{"compound": "barium zincate", "space_group": "P3₁21, no. 152", "method": "DFT (PBEsol)", "density [g/cm³]": 5.92, "energy above competing phases [meV/atom]": -11}
{"compound": "KCr3Ir2S8", "space_group": "C2/m", "system": "(20-1) surface", "method": "r2SCAN meta-GGA", "remark": "may be polar", "surface energy [J/m2]": 0.7}
{"compound": "Zr₄GaN₃(101̄0)", "space_group": "P6₃/mmc, no. 194", "method": "r2SCAN meta-GGA", "work function [eV]": 3.0}
{"compound": "V₈GeSi₈As₇(001)", "space_group": "P4mm, no. 99", "method": "r2SCAN meta-GGA", "surface energy [J/m2]": 1.1}